Simulation summary

Compound & Symmetry & System & Functional & Remark & Formation energy [eV] \\
\hline
SnGeSeTe & R3m & neutral antisite tellurium on the selenium sublattice, 28-atom supercell, elemental reference states & rev-vdW-DF2 & doubtful: it includes the strain energy of another functional's geometry & 0.45 \\
ZrTiSi2 & Pmn21 & neutral zirconium-site vacancy, 32-atom supercell, elemental reference states & GGA-PBE & - & 3.85 \\
HfZr3O8 & I-42m & neutral zirconium self-interstitial, 24-atom supercell, elemental reference states & GGA-PBEsol & - & 2.39 \\
Si2GeSn & R3m & neutral antisite germanium on the tin sublattice, 52-atom supercell, elemental reference states & MACE-MPA-0 (machine-learned potential) & - & -0.22 \\
Ti3HfCN3 & R3m & neutral nitrogen-site vacancy (site 3 of 3), 32-atom supercell, elemental reference states & MACE-MPA-0 (machine-learned potential) & - & 2.78 \\
lead metagermanate & C2/m & neutral hydrogen interstitial defect, 30-atom supercell, elemental reference states & r²SCAN & doubtful: it includes the strain energy of another functional's geometry & 0.21 \\
RbO3Cl & R3m & neutral rubidium-site vacancy, 35-atom supercell, elemental reference states & AM05 & doubtful: it includes the strain energy of another functional's geometry & 4.87 \\
strontium sulfite & P21/m & neutral oxygen-site vacancy (site 1 of 2), 30-atom supercell, elemental reference states & PBE+D3(BJ) & doubtful: it includes the strain energy of another functional's geometry & 3.58 \\
Si2N2O & Cmc21 & neutral H interstitial, 40-atom cell, from the pure elements & MACE-MPA-0 (machine-learned potential) & - & 2.46 \\
zirconium ditelluride & P-3m1 & neutral tellurium self-interstitial, in the tellurium-rich limit, using a cell of 27 atoms & PBE+D3(BJ) & - & 2.73 \\
HfSnO4 & Cmmm & neutral oxygen-site vacancy (next to 1 Hf and 2 Sn), 24-atom supercell, elemental reference states & MACE-MPA-0 (machine-learned potential) & - & 4.61 \\
Al2PAs & R3m & neutral Al vacancy (next to 1 As and 3 P), under -1% of biaxial strain in the (0001) plane ({111} on the underlying cubic axes), 28-atom cell, from the pure elements & GGA-PBE & doubtful: it includes the strain energy of another functional's geometry & 4.69 \\